According to r²SCAN+D4, Hg2MoO4 [P2/c] has a smallest separation ΔE_min to the next band for near-edge hole states of 0.02 eV, a minimum eigenvalue of the hole effective-mass tensor of 0.62 m_0, a mh* along the heaviest direction of 4.38 m_0, a vertical energy spacing from the valence band edge to the next band below of 0.18 eV, a valence-band effective mass ratio of the heaviest to the lightest in-plane direction of 7.1 and a smallest effective mass of holes parallel to the layers of 0.62 m_0.
At the r²SCAN+D4 level, β-gallium monosulfide shows a smallest separation ΔE_min to the next band for near-edge hole states of 0.97 eV, a minimum eigenvalue of the hole effective-mass tensor of 0.22 m_0, a mh* along the heaviest direction of 2.54 m_0, a vertical energy spacing from the valence band edge to the next band below of 1.35 eV and a mean in-plane effective mass of holes mh* of 2.54 m_0.
According to r²SCAN+D4, 2H-tungsten(IV) telluride [P63/mmc, no. 194] has a smallest separation ΔE_min to the next band for near-edge hole states of 0.06 eV, a minimum eigenvalue of the hole effective-mass tensor of 0.53 m_0, a mh* along the heaviest direction of 1.26 m_0, a vertical energy spacing from the valence band edge to the next band below of 0.22 eV and an average in-plane me* of 0.44 m_0.
At the r²SCAN+D4 level, aurous sulfate [Ccce, no. 68] shows a smallest separation ΔE_min to the next band for near-edge hole states of 0.59 eV, a minimum eigenvalue of the hole effective-mass tensor of 0.30 m_0, a mh* along the heaviest direction of 3.32 m_0, a vertical energy spacing from the valence band edge to the next band below of 0.78 eV and a mean in-plane effective mass of holes mh* of 0.45 m_0.
At the r²SCAN+D4 level, ordered ZnSiAs1.5P0.5 [Fmm2, no. 42] shows a smallest separation ΔE_min to the next band for near-edge hole states of 0.13 eV, a minimum eigenvalue of the hole effective-mass tensor of 0.13 m_0, a mh* along the heaviest direction of 5.41 m_0, a vertical energy spacing from the valence band edge to the next band below of 0.18 eV, an average effective mass of the heavier carrier of 0.29 m_0 and an electron vs. hole anisotropy contrast of 19.2.
According to r²SCAN+D4, Zn3Te2I2 [P-4m2, no. 115] has a smallest separation ΔE_min to the next band for near-edge hole states of 0.00 eV, a minimum eigenvalue of the hole effective-mass tensor of 0.63 m_0, a mh* along the heaviest direction of 2.19 m_0, a vertical energy spacing from the valence band edge to the next band below of 0.00 eV, a mean in-plane effective mass of holes mh* of 0.63 m_0 and an energy separation between the CBM and the opposite-spin conduction band edge of 0.00 eV.
According to r²SCAN+U, mcconnellite (copper(I) chromite) has a smallest separation ΔE_min to the next band for near-edge hole states of 0.00 eV, a minimum eigenvalue of the hole effective-mass tensor of 2.51 m_0, a mh* along the heaviest direction of 9.59 m_0, a vertical energy spacing from the valence band edge to the next band below of 0.16 eV, an energy separation between the CBM and the opposite-spin conduction band edge of 0.00 eV and a splitting between the spin-up and spin-down valence band maxima of 0.00 eV.
According to r²SCAN+U+rVV10, GaCrO3 [R3c, no. 161] has a smallest separation ΔE_min to the next band for near-edge hole states of 0.05 eV, a minimum eigenvalue of the hole effective-mass tensor of 1.73 m_0, a mh* along the heaviest direction of 4.82 m_0 and a vertical energy spacing from the valence band edge to the next band below of 0.27 eV.
According to r²SCAN+D4, Ga3GeS3 [R-3m] has a smallest separation ΔE_min to the next band for near-edge hole states of 0.00 eV, a minimum eigenvalue of the hole effective-mass tensor of 0.25 m_0, a vertical energy spacing from the valence band edge to the next band below of 0.00 eV and a mean in-plane effective mass of holes mh* of 0.25 m_0.
According to r²SCAN+U, Cu2NiSiO5 [C2/m, no. 12] has a smallest separation ΔE_min to the next band for near-edge hole states of 0.45 eV, a minimum eigenvalue of the hole effective-mass tensor of 1.32 m_0, a mh* along the heaviest direction of 8.69 m_0, a vertical energy spacing from the valence band edge to the next band below of 0.60 eV, an energy separation between the CBM and the opposite-spin conduction band edge of 0.05 eV and a splitting between the spin-up and spin-down valence band maxima of 0.26 eV.
At the r²SCAN+U level, In3CrO6 [R3, no. 146] shows a smallest separation ΔE_min to the next band for near-edge hole states of 0.07 eV, a minimum eigenvalue of the hole effective-mass tensor of 3.99 m_0, a mh* along the heaviest direction of 24.72 m_0, a vertical energy spacing from the valence band edge to the next band below of 0.27 eV, an energy separation between the CBM and the opposite-spin conduction band edge of 0.07 eV and a splitting between the spin-up and spin-down valence band maxima of 0.98 eV.
At the r²SCAN+D4 level, Li2BiO2(OH) [P21/m] shows a smallest separation ΔE_min to the next band for near-edge hole states of 0.29 eV, a minimum eigenvalue of the hole effective-mass tensor of 0.32 m_0, a vertical energy spacing from the valence band edge to the next band below of 0.33 eV and a mean in-plane effective mass of holes mh* of 0.46 m_0.